{"formula": "L10 FePt", "sg": "#123", "xc": "vdW-DF-cx", "theoretical electronic band gap [eV]": 0.00}
{"formula": "monoclinic copper zinc scandium selenide (CuZnScSe3)", "sg": "#8", "xc": "HISS", "theoretical electronic band gap [eV]": 2.65}
{"formula": "monoclinic MgZn3Se2STe", "sg": "#8", "xc": "r²SCAN", "electron effective mass m* [m_0]": 0.17}
{"formula": "cubic SiF4", "sg": "#217", "xc": "LDA", "theoretical electronic band gap [eV]": 8.51}
{"formula": "rhombohedral intermetallic Zr2ZnAl3", "sg": "#166", "xc": "HSE06", "cell volume per atom [Å³ per atom]": 17.3}
{"formula": "trigonal cobalt aluminum germanide (Co2AlGe2)", "sg": "#164", "case": "biaxial ε∥ = -2%, (0001) plane", "xc": "HSE06", "remark": "without LO-TO splitting", "maximum zone-center phonon frequency (no LO-TO splitting) [cm-1]": 385}
{"formula": "rhombohedral magnesium gadolinium oxide (MgGd3O)", "sg": "#166", "xc": "HISS", "DOS within ~0.4 eV of EF [states/eV per atom]": 0.613, "maximum site-projected spin moment [Bohr magnetons]": 7.116}
{"formula": "orthorhombic GaAlB2As4", "sg": "#38", "xc": "PET-OMAD-S (machine-learned potential)", "K0 [GPa]": 92}
{"formula": "Ca3BPO3", "sg": "P63/mmc", "xc": "mTASK", "remark": "doubtful", "mh* (harmonic average over directions) [m_0]": 1.625}
{"formula": "RbLi2F3", "sg": "I4/mmm", "xc": "G0W0+BSE", "Eb (lowest direct exciton) [eV]": 1.601, "lowest bright exciton energy [eV]": 10.50, "n at 589 nm including e–h interaction": 1.457}
{"formula": "In3GaP3Sb", "sg": "R3m", "case": "-3% uniaxial strain along [1-100]", "xc": "PBE0", "theoretical electronic band gap [eV]": 1.22}
{"formula": "hexagonal cesium lead antimonide (CsPbSb)", "sg": "#186", "xc": "LDA", "remark": "doubtful", "electron effective mass m* [m_0]": 0.22}
{"formula": "orthorhombic intermetallic TiCrRu4Ir2", "sg": "#65", "xc": "LDA", "remark": "doubtful: it includes the strain energy of another functional's geometry", "heat of formation [eV per atom]": -0.21}
{"formula": "hexagonal YFI2", "sg": "#194", "case": "biaxial ε∥ = +3%, (11-20) plane", "xc": "HSE06+D3", "theoretical electronic band gap [eV]": 3.59}
{"formula": "Al3PSb2", "sg": "Imm2", "case": "+4.5% biaxial strain in the (001) plane", "xc": "HLE17", "theoretical lowest direct bandgap [eV]": 1.351}
{"formula": "hexagonal magnesium copper boride (MgCu3B)", "sg": "#194", "xc": "HSE06", "DOS within ~0.2 eV of EF [states/eV per atom]": 0.143}